Calculated properties

crystal; symmetry; functional; volumetric mass density [g/cm^3]; mean NN distance [Å]; unit cell dimension a [Å]; c lattice constant [Å]; V-site bond length averaged over the 3 nearest neighbours [Å]
V4CN; P-3m1; r2SCAN; 6.011; 2.004; 2.870; 8.901; 2.004